First-principles data

α-cristobalite SiO2(101) with 4.9 single silanols per nm², band of the antisymmetric Si-C stretch of CH3 bonded to Si (mixed with the motion of the slab's own bonds; rock of CH3 bonded to Si; 2 modes per cell) at the reacting site before the step O-SiMe3* + ZrCl4 → O-ZrCl3* + SiMe3Cl (earlier: SiMe3(NMe2) binds at O-H and loses NMe2 as HNMe2), 1.6 nm² cell by r²SCAN+rVV10 (remark: not checked against measurements; less sure, as it couples to atoms that were held) → infrared intensity (per cell, field normal to the surface) 0.4 km/mol
GaAs (space group F-43m), interstitial Zn at the Ga core of the Lomer edge dislocation, Burgers vector 1/2⟨110⟩, line along ⟨110⟩, glide plane (001), core structure: 5/7 ring, one defect per 16.0 Å of line by HSE06 on r²SCAN geometries (remark: the same calculation in r2SCAN missed its lab check in Si; may be much too strong, as the cell's other dislocations add to the shear; the crystal between the cell's cores is strongly sheared) → binding energy to the dislocation (positive if they attract, charge 0) 1.71 eV
wurtzite ZnO (space group P63mc), Ag on Zn's site next to a vacancy of O, net spin 0 μB at charge +1 and 1 μB at charge 0 by DD-r²SCAN (remark: one charge is never the lowest (negative U); from an extrapolated curve; such values missed their lab check) → relaxation energy (charge 0, from the geometry of charge +1) 1.21 eV, Huang Rhys factor (charge 0, from the geometry of charge +1) 63
first transition state in the aqueous oxidation of the Si-H bond of SiH(GeH3)2-H (a cluster model of SiGe) by H2O2 with HF, 3 further explicit waters, etchant at 1 mol/L, its parts already together, multistep oxidation; at this point: Si-O forms and H transfer by ωB97M-V/SMD//B3LYP-D4 → Si-H Wiberg bond order (bond to the leaving group) 0.88, intrinsic atomic orbital charge on the central Si 0.57 e, intrinsic atomic orbital charge on the leaving H -0.17 e, Si-O Wiberg bond order (forming bond) 0.36
β-Ga2O3(-201) slab in vacuum (6 cation layers, bulk space group C2/m), indexed on a 12.2 × 3.0 × 5.8 Å cell, 2×1 cell, with 2 × (O added as a peroxide) on each face per 45 Å² cell by one-shot HSE06 on r²SCAN+rVV10 orbitals and geometries (remark: this method missed its lab check; the k-mesh can miss a band edge) → ionisation energy (from the bulk band edge, mean of both faces) 10.61 eV
reaction ScCp3* → Sc(cyclo[CCHCHCHCH])Cp2* + H* on Sc/Si-terminated ScSi(010) (axes c < a < b) by r²SCAN+rVV10//rev-vdW-DF2 (remark: this method puts whole depositions too far uphill; an adsorbate's ring lies on the surface, and has nearly left its metal) → reaction energy (each species adsorbed separately) -0.84 eV
InGaZnO4 (space group P2/m), hafnium–vacancy complex (HfIn–VGa), with its cations ordered, on the In site with 6 O neighbours at a mean 2.19 Å, net spin 3 μB at charge +3 and 2 μB at charge +2 by r²SCAN (remark: the same atoms are lower as another defect; the spin is unsure; one charge would lose its carrier to a band; one vibration describes it poorly; such values missed their lab check) → Huang Rhys factor (charge +3, from the geometry of charge +2) 21, effective phonon energy (charge +3, along the +3/+2 configuration coordinate) 19 meV, effective phonon energy (charge +2, along the +3/+2 configuration coordinate) 18 meV
elementary step Ru(PF3)5* → Ru(PF3)4* + PF3* over Ru(0001) in the presence of 5.7 preadsorbed NH species per nm², 1.59 nm² cell by RPBE//rev-vdW-DF2 (remark: only an estimate, as no saddle converged; the reactant is unbound in this method, so this means little) → activation barrier from the adsorbed reactant 1.35 eV
ordered Mg0.25Zn0.75Se (space group P-43m), nitrogen substituting for selenium (NSe), an ordered alloy by HSE06 (remark: a lower state may be missing; a charge may not be stable; not checked against measurements) → zero phonon line (electron capture at charge 0) 2.47 eV, relaxation energy (electron capture at charge 0) 1.94 eV, mean phonon energy (electron capture at charge 0) 15 meV, lower bound on the Huang Rhys factor (electron capture at charge 0) 129.6, classical barrier to nonradiative capture (electron capture at charge 0) 0.04 eV
gas-phase dissociative electron capture by Pt(O2CH)2 to give O2CH and the rearranged Pt(O2CH)⁻ anion by CCSD(T)//ωB97X-D3(BJ) (remark: not checked against measurements) → thermochemical threshold energy at 0 K 2.50 eV
Hf adatom on single-layer 1T-HfS2 by r²SCAN+rVV10 (remark: may depend on the cell and k-mesh) → distance to the nearest S atom (at its lowest site) 2.39 Å, height above the clean surface's outermost atom (at its lowest site) 0.97 Å, Bader charge (at its lowest site) 1.49 e, magnitude of its Hirshfeld spin moment (at its lowest site) 0.89 μB
one Mg adatom on a diamond(111) surface whose top C atoms each carry one H by transition-state theory on rev-vdW-DF2 (remark: the same calculation in r2SCAN+rVV10 missed its lab check on barriers; a barrier under about 0.01 eV isn't resolved; the prefactor is assumed, and may be tenfold off; only a scale, as the barrier is under 3 kT) → rate per path of hopping in the easiest direction (25 °C) 6.2e+12 s⁻¹, rate per path of hopping in the easiest direction (100 °C) 7.8e+12 s⁻¹, rate per path of hopping in the easiest direction (250 °C) 1.1e+13 s⁻¹, rate per path of hopping in the easiest direction (400 °C) 1.4e+13 s⁻¹
gas-phase reaction Zr(N(CH3)2)4 + C6H5OH → Zr(OC6H5)(N(CH3)2)3 + HN(CH3)2, second reactant: a molecular model of a phenolic hydroxyl; surface modeled: an oxidised carbon mask, or a resist by PW6B95-D3(BJ)//ωB97X-D3(BJ) (remark: not checked against measurements) → reaction enthalpy at 298 K -82.1 kJ/mol
Cl_O in a-In2O3, at an O site originally bonded to In at 2.10 Å, In at 2.18 Å, In at 2.21 Å, In at 2.22 Å, Fermi level at the conduction band minimum, against ½Cl2 and ½O2 by HISS (remark: a learned potential made the glass; not checked against measurements; one site in one model; includes a lasting rearrangement of the glass) → formation energy (charge +1) 1.17 eV
CuAl2 (space group I4/mcm), free-standing 0.75 nm thick (101) film, 12 atomic layers, both faces Al-terminated and cut 0.34 Å above the next Cu layer, with 4.3 F atoms/nm² adsorbed in an ordered layer on the top face by RPBE on rescaled r²SCAN geometries → density of states at the Fermi level (per atom of the conductor) 0.494 states/(eV atom)
SiH3CH3 adsorbed on Si-terminated Mo3Si(110) precovered with 5.9 I per nm², 1.35 nm² cell by rev-vdW-DF2 → C-H bond length within the adsorbate 1.10 Å, C-Si bond length within the adsorbate 1.88 Å, longest Si-H bond length within the adsorbate 1.50 Å
Co/Si-terminated CoSi2(110): SiIOC(CH3)(CHC(CH3)(O))* -> SiOC(CH3)(CHC(CH3)(O))* + I* by harmonic transition-state theory on RPBE//rev-vdW-DF2 (remark: DFT didn't follow the whole path) → log10 of the forward rate constant in s⁻¹ (200 °C) 8.6, log10 of the forward rate constant in s⁻¹ (300 °C) 9.3, log10 of the forward rate constant in s⁻¹ (400 °C) 9.8, log10 of the backward rate constant in s⁻¹ (300 °C, per site at unit coverages) 6.5
pre-reactive complex for gas-phase ligand exchange between Pt(CH3)2F4 and Al(CH3)3 to form Pt(CH3)3F3 and Al(CH3)2F, singlet by ωB97X-D3(BJ) → entropy at 298 K and 1 bar relative to the separated reactants -187.4 J/(mol K), total Hirshfeld charge on the first reactant's atoms 0.31 e
fluorinated monoclinic HfO2(001), with 7.6 bridging F per nm², N atom (bonded to H and 2 Si) of intact adsorbed SiMe3(NHSiMe3), coverage 0.95 per nm² by r²SCAN on r²SCAN+rVV10 geometries (remark: one of several forms of this termination; the surface is metastable, as it has a lower form) → Bader charge of N (ground state) -1.98 e, Bader charge of N (with the core hole, counting its charge) -1.54 e, adsorbate's gain of Bader electrons with the core hole (which overstates the charge transfer) 0.09
hydroxylated m-ZrO2(-111) (2.3 terminal OH, 2.3 bridging OH and 2.3 H2O nm⁻²), reaction O-H* + MoO2Cl2 → O-MoO2Cl* + HCl (first ligand exchange), 1.33 nm² cell by RPBE//r²SCAN+rVV10 (remark: not checked against measurements; includes a rearrangement of the surface; other bonds change too) → adsorption energy before reaction (negative if bound) -0.08 eV
Re single atom + V_S(top) in free-standing GaS monolayer by r²SCAN+rVV10 (remark: this method missed its lab check; the top is a crossing of two electronic states; the highest hop lies on one face, not in the crossing) → energy relative to the free atom (at the transition state for passing through) -0.46 eV, energy relative to bulk Re (at the transition state for passing through) 7.50 eV, energy relative to an adatom on the pristine sheet (at the transition state for passing through) -0.08 eV
adsorbed Si3H8 → adsorbed SiH3SiHSiH3 + adsorbed H on Co/Si-terminated CoSi(100) bearing 3.2 Me-amd ligands per nm², 1.56 nm² cell, Me-amd: N,N'-dimethylacetamidinate by r²SCAN+rVV10//rev-vdW-DF2 (remark: the same calculation in rev-vdW-DF2 missed its lab check on clean surfaces' barriers; the layer has a lower arrangement that the search missed; the barrier may be far too high, as the path may not begin at the reactant's lowest pose; the slab's lower magnetic state isn't used) → energy of the transition state relative to the gas-phase reactant -0.31 eV
NH3* + O* → NH2* + OH* on RuAl(110) (Al/Ru termination) by harmonic transition-state theory on rev-vdW-DF2 (remark: this method missed its lab check on barriers; the barrier may be too low, as DFT didn't follow the whole path) → log10 of the forward rate constant in s⁻¹ (200 °C, per site at unit coverages) 1.0, log10 of the forward rate constant in s⁻¹ (300 °C, per site at unit coverages) 2.9, log10 of the forward rate constant in s⁻¹ (400 °C, per site at unit coverages) 4.3, log10 of the backward rate constant in s⁻¹ (300 °C, per site at unit coverages) 6.7
MgF2 (space group P42/mnm), rutile-type structure, in tension along [110], other stresses relaxed by r²SCAN (remark: past the first instability in r2SCAN) → transverse strain (along [001], at 10% tensile strain) -2.1 %, transverse strain (along [001], at 12.5% tensile strain) -2.4 %, transverse strain (along [001], at 15% tensile strain) -2.6 %, transverse strain (along [001], at 17.5% tensile strain) -2.7 %